DFT results

Al adatom on Al(100) | RPBE (remark: the same calculation in r2SCAN+rVV10 missed its lab check on barriers) | hopping diffusion barrier in the easiest direction 0.574 eV | barrier for exchange with a surface atom 0.115 eV
a-InZnO (In:Zn = 1:1), In atom (bonded to 5 O; 2.68 Å from the defect) at interstitial H (charge -1; as a hydroxyl; nearest metals Zn at 2.5 Å, In at 2.6 Å, In at 2.7 Å, Zn at 2.8 Å and In at 2.8 Å) | r²SCAN (remark: such values missed their lab check, which had only other elements; a learned potential made the glass; it may ionize in a larger cell; metals trap two of the electrons, and in HSE06 such forms are almost never as stable as charge +1; includes a lasting rearrangement of the glass) | quadrupole coupling C_Q of ¹¹⁵In 137 MHz | field-gradient asymmetry η 0.56
substitutional Sn at the Pt site 4.0 Å below the Si-terminated PtSi(011) surface, cell edges b₀ < a₀ < c₀ | rev-vdW-DF2 (remark: metastable, as a structure with a displaced host atom lies lower) | height of Sn above the clean surface's top atoms -3.64 Å | displacement of Sn from the lattice site 0.34 Å | distance from Sn to the nearest Si 2.63 Å | distance from Sn to the nearest Pt 2.78 Å | Bader charge of Sn 0.56 e | largest displacement of a host atom 0.39 Å
O-covered Mo(110) (0.50 ML, threefold sites, 2×1), surface Mo atom (bonded to 2 O and 10 Mo, and to C of the adsorbate; 1.2 Å below the adsorbate-free surface's top heavy atom) beside intact adsorbed CO, θ = 0.89 nm⁻² | r2SCAN ΔSCF on r2SCAN+rVV10 geometries | core-level Mo 3d5/2 binding energy (from the Fermi level, calibrated to one measured line) 228.21 eV | core-level Mo 3d5/2 binding-energy shift (relative to the substrate's own line) 0.31 eV | initial-state part of the Mo 3d5/2 shift (relative to the substrate's own line) 0.39 eV | final-state (screening) part of the Mo 3d5/2 shift (relative to the substrate's own line) -0.08 eV
otherwise H-covered Ge(001)-2×1 with its in-plane lattice constant strained by −3.0%, reaction Cl* + H* → HCl(g) (recombinative desorption) at neighbouring atoms of two dimers in one row (Ge-Cl and Ge-H), 2.41 nm² surface cell | r2SCAN+rVV10 (remark: the saddle may be that of another motion) | zero-point correction to the activation barrier -0.03 eV
single gas-phase pair of neutral He and Ni atoms, putative electronic ground state | scalar-relativistic r2SCAN | highest occupied orbital energy (0.6 Å apart) -5.37 eV | highest occupied orbital energy (0.7 Å apart) -5.04 eV | highest occupied orbital energy (0.8 Å apart) -4.70 eV | highest occupied orbital energy (0.9 Å apart) -4.38 eV | highest occupied orbital energy (1 Å apart) -4.11 eV | highest occupied orbital energy (1.1 Å apart) -3.87 eV
alpha-quartz silica (P3_221), Ga–H defect pair (Ga_Si–H_i), total magnetic moment 0 μB for q = 0 and 1 μB for q = -1 | HSE (remark: it has rearranged away from the named sites; one charge is never the lowest (negative U)) | transition level above valence band (0/-1) 7.31 eV | transition level below conduction band (0/-1) 0.51 eV
one In atom on free-standing monolayer 1H-MoTe2 with one Mo vacancy, where it lands | r2SCAN+rVV10 | Bader charge of In 0.53 e | Hirshfeld moment of In 0.03 μB | net spin moment 3 μB | shortest In-Te distance 3.11 Å
amorphous Si3N4 with 4.3 NH2 and 4.3 NH per nm², reaction N-H* + Hf(OtBu)4 → N-Hf(OtBu)3* + tBuOH (Hf(OtBu)4 = tetrakis(tert-butoxo)hafnium) at a full inhibitor layer of butanal (bound by butanal → C4H8O*; 0.9 per nm²), 1.16 nm² cell, gas at 10 Pa | transition-state theory on optB88-vdW//r2SCAN+rVV10 (remark: not checked against measurements; an unconfirmed saddle; its edge-sharing tetrahedra may be unusually reactive; one patch of a glass that a learned potential made; the slab has a lower form; with estimated vibrations) | log10 of the reverse rate constant in s⁻¹ (250 °C) 7.7 | log10 of the reaction probability per collision (250 °C) -0.6
o-HfO2 (Pca2₁, polar), (001) film, -2% epitaxial strain | r2SCAN+rVV10 (remark: not checked against measurements) | lattice constant a 5.126 Å | lattice constant b 4.918 Å | lattice constant c 5.110 Å
P-doped Ge (Fd-3m, 3.4×10²⁰ cm⁻³, 0.781 at.% substitutional P), periodically doped with neutral impurities, r2SCAN cell parameters from before doping, excluding SOC, CB edge read at the L point | LAK on r2SCAN geometries (remark: the same calculation in HSE06 missed its lab check; the Fermi level is uncertain; the sampled k-points may miss some valleys) | Fermi level above the valence band edge 0.970 eV | rise of the absorption edge 0.206 eV
titanium trialuminide (TiAl3) (I4/mmm), N_i migration, parallel to the (001) plane, where diffusion is fastest, p(N2) = 1 bar, dilute limit, compound formation neglected | RPBE + harmonic transition-state theory on rescaled r2SCAN geometries and vibrations (remark: not checked against measurements; beyond the dilute limit, so only a formal value) | log10 of the permeability in atoms/(m s) (100 °C) 5.7 | log10 of the permeability in atoms/(m s) (400 °C) 11.2
non-crystalline InGaZnO4, O atom (bonded to 1 In, 2 Ga and 1 Zn; to 1 In and 2 Ga without the defect; 3.91 Å from the defect) at an O vacancy holding one H (charge +1; as H on metal; the missing O was bonded to 1 Ga and 2 Zn; nearest metals Ga at 1.7 Å, Zn at 2.2 Å, Zn at 2.3 Å, Ga at 3.2 Å and Ga at 3.4 Å) | r²SCAN (remark: such values missed their lab check; a learned potential made the glass) | quadrupole coupling C_Q of ¹⁷O -3.22 MHz | field-gradient asymmetry η 0.25
gaseous Zr(GeH3)Cl3, name: trichloro(germyl)zirconium | r2SCAN-D4//ωB97X-D3(BJ) (remark: not checked against measurements) | vertical ionization energy 9.35 eV | adiabatic ionization energy 8.70 eV | vertical electron affinity 1.29 eV | adiabatic electron affinity 1.78 eV | anion vertical detachment energy 2.13 eV
scission of CH2CH* into CH2C* and H* on the (011) face of IrSi terminated by Si (axes b < a < c) | optB88-vdW//rev-vdW-DF2 (remark: not checked against measurements) | reaction energy (each species adsorbed separately) 0.41 eV
reaction AlH2(acac)* → AlH(acac)* + H* on Ni(111), acac: acetylacetonate | optB88-vdW//rev-vdW-DF2 (remark: the same calculation in rev-vdW-DF2 missed its lab check) | energy of the transition state relative to the gas-phase reactant -2.07 eV
the aqueous cleavage of the Ta-N bond of TaO(OH)2-NHTaO(OH)2 (a cluster model of the oxidised surface of a nitride of Ta) by HF2⁻, 3 further explicit waters, etchant at 1 mol/L, a path on which the metal first binds the new group | ωB97M-V/SMD//B3LYP-D4 (remark: this method missed its lab check; the metal has fewer neighbors than in many solids, so may react far more easily than its film; the metal may hold too few waters; ωB97M-V's barriers on metals are below measured ones; forms with a further bridge, which can be much lower, were left out) | gas-phase electronic part of the Gibbs energy barrier at 25 °C 71.9 kJ/mol | continuum solvation part of the Gibbs energy barrier at 25 °C 7.4 kJ/mol | zero-point part of the Gibbs energy barrier at 25 °C -20.6 kJ/mol | thermal enthalpy part of the Gibbs energy barrier at 25 °C 2.9 kJ/mol | entropic (-TΔS) part of the Gibbs energy barrier at 25 °C -8.2 kJ/mol
transition state for formation of Rh(CH2CHCH2)2(SiHCl2) and CH3CHCH2 from Rh(CH2CHCH2)3 and SiH2Cl2 by homogeneous vapor-phase silylation, singlet PES | ωB97X-D3(BJ) | H-C distance (forming bond) 1.69 Å | H-C Mayer bond order (forming bond) 0.24
amorphous silicon oxycarbide with 9% C and no H (modelled as Si42C10O64), reaction Si-C + H2 → Si-H + H-C of one molecule with one Si-C bond, lowest found in a search over such bonds | rev-vdW-DF2 on r2SCAN+rVV10 geometries (remark: the same calculation in r2SCAN+rVV10 missed its lab check on reaction energies; the glass is a bond-switching model) | reaction energy (from the free gas and the empty glass, negative if favourable) -1.04 eV
gaseous AsH2Me, name: methylarsine | ωB97M-V//ωB97X-D3(BJ) | vertical ionization energy 9.60 eV | adiabatic ionization energy 8.96 eV
fluorinated α-Al2O3(0001), with 15.3 F per nm², reaction Al(CH3CN)2* + 3 F* → Al vacancy + AlF3(CH3CN)2(g) at a top Al atom (originally bonded to 3 O and 3 F), 1.37 nm² cell | rev-vdW-DF2//r2SCAN+rVV10 (remark: not checked against measurements; a state may be metastable) | desorption energy of the etch product 2.45 eV
bare (111)-oriented iridium surface, surface Ir atom (bonded to 9 Ir, and to C of the adsorbate; 0.1 Å above the adsorbate-free surface's top heavy atom) beside reacted Ru(EtCp)2 (split into C14H17Ru (on Ir) and H (on Ir)), θ = 0.98 nm⁻² | r2SCAN+rVV10 (remark: other products may be lower) | shortest bond length Ir-Ir 2.67 Å | longest bond length Ir-Ir 2.80 Å | bond length Ir-C (to the adsorbate) 2.06 Å
polar orthorhombic (Pca21) ZrO2 with La on 12.5% of the cation sites and compensating vacancies on 3.12% of the O sites, (001) film at 0% biaxial strain, one quasi-random Zr28La4O62 cell, single domain, axis 1 the long one and 3 along the polarization as counted from fluorite | r²SCAN (remark: not checked against measurements; the polar phase is strongly distorted) | elastic constant C11 277 GPa | elastic constant C22 364 GPa | elastic constant C33 354 GPa | elastic constant C23 129 GPa | elastic constant C13 88 GPa | elastic constant C12 111 GPa
Mg-Si co-doped wurtzite AlN with 16.7% Mg and 16.7% Si on the cation sites, (0001) film, ε_xx = ε_yy = +3%, single SQS cell (Al32Mg8Si8N48) | r2SCAN+rVV10 (remark: not checked against measurements) | longitudinal sound speed along c at open circuit 10.05 km/s